First-principles data

formula  symmetry  system  method  theoretical smallest direct gap [eV]
triclinic C16H4F6P2Se2  P-1  under 6 GPa  HSE06+D3  1.764